Calculated properties

antipolar orthorhombic Pbca ZrO₂ with a calcium cation fraction of 6.25% and a compensating oxygen-vacancy concentration of 3.12% of O sites, coherent with the (001) plane of the polar phase at +2% biaxial strain, in its own most stable orientation, one SQS supercell (Zr₃₀Ca₂O₆₂)
functional: r2SCAN+rVV10
mean q_B(Ca): 1.59 e
mean q_B(Zr): 2.68 e
mean q_B(O): -1.35 e